| crystal | case | theory | remark | initial-state contribution to the Zn 1s binding energy shift from the average over Zn atoms in the defect-free film [eV] | initial-state contribution to the Zn 1s binding energy shift, referenced to the same atom with no defect present [eV] |
|---|---|---|---|---|---|
| a-InGaZnO₄ obtained at a quenching rate of 270 K ps⁻¹ | Zn atom (bonded to 4 O; 2.86 Å from the defect) at an O vacancy holding two H (charge +2; as one H on metal and a hydroxyl; the missing O was bonded to 2 In, 1 Ga and 1 Zn; nearest metals Ga at 1.7 Å, Zn at 2.2 Å, In at 2.3 Å, In at 2.3 Å and In at 3.7 Å) | r²SCAN | not checked against measurements; a learned potential made the glass; without the cell's charged background, about 0.2 eV higher per unit of positive charge; with the core hole its sign may differ | -0.38 | 0.03 |
| indium zinc oxide (amorphous, 1 In per 3 Zn) | Zn atom (bonded to 4 O; 3.57 Å from the defect) at interstitial H (charge -1; as H on metal; nearest metals Zn at 1.7 Å, Zn at 1.7 Å, Zn at 2.6 Å, In at 3.0 Å and Zn at 3.1 Å) | r²SCAN | not checked against measurements; a learned potential made the glass; usually not the lowest form at this charge; includes a lasting rearrangement of the glass; without the cell's charged background, about 0.2 eV higher per unit of positive charge; with the core hole its sign may differ | -0.44 | -0.01 |
| indium zinc oxide (amorphous, 1 In per 5 Zn) | Zn atom (bonded to 4 O; 3.27 Å from the defect) at an O vacancy (charge +2; the missing O was bonded to 4 Zn; nearest metals Zn at 1.9 Å, Zn at 2.3 Å, Zn at 2.3 Å, Zn at 2.6 Å and Zn at 3.1 Å) | r²SCAN | not checked against measurements; a learned potential made the glass; without the cell's charged background, about 0.2 eV higher per unit of positive charge; with the core hole its sign may differ | -0.47 | -0.11 |
| a-In–Ga–Zn–O with cation ratio In:Ga:Zn = 4:2:3 | Zn atom (bonded to 4 O; to 5 O without the defect; 2.73 Å from the defect) at an O vacancy (charge 0; the missing O was bonded to 1 In, 1 Ga and 1 Zn; nearest metals In at 1.4 Å, Zn at 1.9 Å, Zn at 2.7 Å, Ga at 3.1 Å and In at 3.4 Å) | r²SCAN | not checked against measurements; a learned potential made the glass; with the core hole its sign may differ | 0.03 | -0.18 |
| a-In–Ga–Zn–O with cation ratio In:Ga:Zn = 1:3:6 | Zn atom (bonded to 3 O; 2.47 Å from the defect) at interstitial H (charge +1; as a hydroxyl; nearest metals Zn at 2.4 Å, Zn at 2.5 Å, Zn at 2.5 Å, Zn at 2.6 Å and Ga at 2.8 Å) | r²SCAN | not checked against measurements; a learned potential made the glass; without the cell's charged background, about 0.2 eV higher per unit of positive charge; with the core hole its sign may differ | 0.78 | 0.30 |
| amorphous In-Ga-Zn oxide (In:Ga:Zn = 5:1:6) | Zn atom (bonded to 4 O; 3.82 Å from the defect) at an O vacancy holding two H (charge +2; as one H on metal and a hydroxyl; the missing O was bonded to 3 In; nearest metals In at 2.0 Å, In at 2.3 Å, In at 2.6 Å, In at 2.9 Å and In at 3.3 Å) | r²SCAN | not checked against measurements; a learned potential made the glass; without the cell's charged background, about 0.2 eV higher per unit of positive charge; with the core hole its sign may differ | 0.06 | 0.03 |
| a-In–Ga–Zn–O with cation ratio In:Ga:Zn = 1:1:4 | Zn atom (bonded to 5 O; 3.67 Å from the defect) at an O vacancy holding one H (charge +1; as H on metal; the missing O was bonded to 2 Ga and 1 Zn; nearest metals Zn at 1.9 Å, Ga at 1.9 Å, Ga at 1.9 Å, Ga at 3.2 Å and Ga at 3.4 Å) | r²SCAN | not checked against measurements; a learned potential made the glass; without the cell's charged background, about 0.2 eV higher per unit of positive charge; with the core hole its sign may differ | -0.41 | 0.04 |
| amorphous In-Ga-Zn oxide (In:Ga:Zn = 1:3:2) | Zn atom (bonded to 4 O; 3.87 Å from the defect) at interstitial H (charge -1; as a hydroxyl; nearest metals Ga at 2.4 Å, Ga at 2.4 Å, In at 2.6 Å, In at 2.6 Å and Ga at 3.0 Å) | r²SCAN | not checked against measurements; a learned potential made the glass; it may ionize in a larger cell; metals trap two of the electrons, and in HSE06 such forms are almost never as stable as charge +1; without the cell's charged background, about 0.2 eV higher per unit of positive charge; with the core hole its sign may differ | 0.25 | 0.04 |
| gallium zinc oxide (amorphous, 1 Ga per 5 Zn) | Zn atom (bonded to 4 O; 3.76 Å from the defect) at an O vacancy (charge 0; the missing O was bonded to 4 Zn; nearest metals Zn at 1.4 Å, Zn at 1.9 Å, Zn at 1.9 Å, Ga at 3.3 Å and Zn at 3.5 Å) | r²SCAN | not checked against measurements; a learned potential made the glass; with the core hole its sign may differ | 0.15 | 0.02 |
| a-In–Ga–Zn–O with cation ratio In:Ga:Zn = 2:1:1 | Zn atom (bonded to 4 O; 3.88 Å from the defect) at interstitial H (charge -1; as H on metal; nearest metals Zn at 1.6 Å, Ga at 1.8 Å, In at 3.0 Å, In at 3.2 Å and Zn at 3.3 Å) | r²SCAN | not checked against measurements; a learned potential made the glass; usually not the lowest form at this charge; without the cell's charged background, about 0.2 eV higher per unit of positive charge; with the core hole its sign may differ | -0.54 | 0.07 |
| amorphous Ga-Zn oxide (Ga:Zn = 1:1) | Zn atom (bonded to 4 O; 3.67 Å from the defect) at an O vacancy (charge 0; the missing O was bonded to 3 Ga; nearest metals Ga at 1.5 Å, Ga at 1.7 Å, Ga at 2.7 Å, Zn at 3.1 Å and Zn at 3.2 Å) | r²SCAN | not checked against measurements; a learned potential made the glass; with the core hole its sign may differ | -0.10 | -0.19 |
| indium zinc oxide (amorphous, 1 In per 1 Zn) | Zn atom (bonded to 4 O; 3.22 Å from the defect) at an O vacancy holding two H (charge 0; as two H on metals; the missing O was bonded to 3 In and 1 Zn; nearest metals Zn at 1.9 Å, In at 2.1 Å, In at 2.2 Å, In at 2.7 Å and Zn at 3.2 Å) | r²SCAN | not checked against measurements; a learned potential made the glass; with the core hole its sign may differ | -0.08 | -0.04 |
| a-In–Ga–Zn–O with cation ratio In:Ga:Zn = 1:1:2 | Zn atom (bonded to 4 O; 3.44 Å from the defect) at an O vacancy (charge +2; the missing O was bonded to 1 In and 3 Zn; nearest metals In at 2.1 Å, Zn at 2.3 Å, Zn at 2.5 Å, Zn at 2.8 Å and Ga at 3.4 Å) | r²SCAN | not checked against measurements; a learned potential made the glass; without the cell's charged background, about 0.2 eV higher per unit of positive charge; with the core hole its sign may differ | 0.01 | -0.23 |